DFT results

At the MACE-MPA-0 (machine-learned potential) level, a Ti substitutional on Nb in NbAlSrO₅ (C2/c) (substitution level 1/4) shows a substitutional energy of 0.4 eV. According to HSE, an In substitutional on Al (11-fold site) in Al₁₃Ba₇ (P3̄m1) (substitution level 1/26) has a substitutional energy of -0.2 eV. According to r²SCAN+SOC, a Bi substitutional on Sn (site 3 of 5) in ordered Si₀.₅Sn₀.₅ (C2) (substitution level 1/15) (remark: doubtful: it includes the strain energy of another functional's geometry) has a substitutional energy of 1.0 eV. According to GGA-PBEsol, a Sb substitutional on Ge in GaMnGe (P4/nmm) (substitution level 1/8) has a substitutional energy of 0.7 eV. According to r²SCAN, a Bi substitutional on Ir in IrNb₃ (Pm3̄n) (substitution level 1/8) has a substitutional energy of 2.7 eV. At the r²SCAN level, a Se substitutional on S (next to 5 Cd and 1 Sn) in SnCd₃S₄ (P4/mmm) (substitution level 1/16) shows a substitutional energy of 0.2 eV. According to SG4, a Zn substitutional on In in InPt₂Mg (P4/mmm) (substitution level 1/8) has a substitutional energy of -0.2 eV. According to GGA-PBEsol, a Ru substitutional on Mg in post-perovskite magnesium metasilicate (substitution level 1/12) has a substitutional energy of 6.9 eV. According to r²SCAN, a Pt substitutional on Pd in NiPdScSi₃ (C2/m) (substitution level 1/8) has a substitutional energy of -0.5 eV. According to SevenNet-l3i5 (machine-learned potential), a Cu substitutional on Fe in AlFeRu₂ (R3̄m) (substitution level 1/8) has a substitutional energy of 1.2 eV. According to GGA-PBEsol, a S substitutional on P (site 1 of 3) in NbTa₅As₃P₃ (P3m1) (substitution level 1/9) has a substitutional energy of -0.2 eV. At the HSE level, a P substitutional on O in BNbO₄ (F4̄3m) (substitution level 1/16) (remark: doubtful: it includes the strain energy of another functional's geometry) shows a substitutional energy of 6.2 eV. At the r²SCAN level, Mg substituting for In (site 2 of 4) in In4Ga3P3Sb4 (P1) (1 in 8) (remark: doubtful) shows a substitutional energy of 0.1 eV. According to GGA-PBEsol, an In substitutional on Au in BiAuLa (P6₃/mmc) (substitution level 1/12) has a substitutional energy of 1.3 eV. At the r²SCAN level, a Ga substitutional on Si (site 4 of 4) in ordered Sn₀.₁₂₅Ge₀.₆₂₅Si₀.₂₅ (P3m1) (substitution level 1/12) shows a substitutional energy of -0.3 eV. According to rVV10, Ga substituting for Sn (site 3 of 4) in TaSn4S7Se3 (P3m1) (1 in 12) has a substitutional energy of 0.2 eV.